Simulation summary

Task: estimate the DFT-PBEsol result for a (10-10) slab of wurtzite aluminum nitride (d$_{slab}$ = 8.1 Å) (remark: doubtful: it includes the strain energy of another functional's geometry).
Answer: surface energy 2.25 J m⁻²

Q: What does SevenNet-l3i5 (machine-learned potential) give for a (001) slab of monoclinic aluminium niobate (d$_{slab}$ = 6.2 Å)?
A: The surface energy is 0.66 J m⁻².

Task: estimate the DFT-PBEsol result for the (010) surface of Zn2SO (space group Cm) (10.4 Å film).
Answer: surface energy 0.53 J m⁻²

Task: estimate the DFT (LDA) result for a (001) slab of rock-salt sodium fluoride (d$_{slab}$ = 13.9 Å) (remark: doubtful: it includes the strain energy of another functional's geometry).
Answer: surface energy 0.42 J m⁻²

Q: What does PBE+D3 give for the (0001) surface of α-quartz SiO2 (space group P3221) (9.1 Å film) (remark: doubtful: it includes the strain energy of another functional's geometry)?
A: The surface energy is 2.35 J m⁻².
Experiment gives SiO2 (quartz, P3121) a mean surface energy of 0.78 J/m² (powder).

Q: What does PET-OMAD-S (machine-learned potential) give for the (100) surface of HgGeSe2 (space group Pmn21) (7.8 Å film)?
A: The surface energy is 0.35 J m⁻².

Q: What does DFT-PBEsol give for a (10-10) slab of wurtzite zinc(II) oxide (d$_{slab}$ = 11.2 Å)?
A: The surface energy is 1.00 J m⁻².

Q: What does MS2 give for a (100) slab of tetragonal CuH$_2$ (space group No. 136) (d$_{slab}$ = 12.5 Å) (remark: doubtful: it includes the strain energy of another functional's geometry)?
A: The surface energy is 0.00 J m⁻².

Q: What does MACE-MPA-0 (machine-learned potential) give for a (010) slab of orthorhombic NbPt$_2$ (space group No. 71) (d$_{slab}$ = 4.0 Å)?
A: The surface energy is 2.19 J m⁻².

Task: estimate the r2SCAN+rVV10 result for a (111) slab of cubic actinium dihydride (space group No. 225) (d$_{slab}$ = 13.5 Å) (remark: doubtful: it includes the strain energy of another functional's geometry).
Answer: surface energy 0.76 J m⁻²

Q: What does PET-OMat-S (machine-learned potential) give for a (11-20) slab of hexagonal molybdenum mononitride (space group No. 194) (d$_{slab}$ = 4.2 Å)?
A: The surface energy is 2.14 J m⁻².

Q: What does optB86b-vdW give for a (11-20) slab of trigonal CMoTi (space group No. 156) (d$_{slab}$ = 7.5 Å) (remark: doubtful: it includes the strain energy of another functional's geometry)?
A: The surface energy is 3.34 J m⁻².

Q: What does DFT-PBE give for a (10-10) slab of hexagonal CInNbSc (space group No. 186) (d$_{slab}$ = 14.1 Å)?
A: The surface energy is 2.05 J m⁻².

Task: estimate the DFT-PBEsol result for the (0001) surface of Pr (space group P63/mmc) (5.6 Å film).
Answer: surface energy 0.99 J m⁻²

Task: estimate the Stillinger-Weber (force field) result for a (11-20) slab of trigonal ordered Cd$_{0.5}$Zn$_{0.5}$Se (space group No. 156) (d$_{slab}$ = 6.2 Å).
Answer: surface energy 0.83 J m⁻²

Q: What does DFT-PBEsol give for a (010) slab of monoclinic C$_3$Si$_5$ (space group No. 8) (d$_{slab}$ = 8.0 Å) (remark: doubtful: the cells may differ in a second way, such as a distortion that only some of them made, so their differences needn't come from the stated change)?
A: The surface energy is 1.17 J m⁻².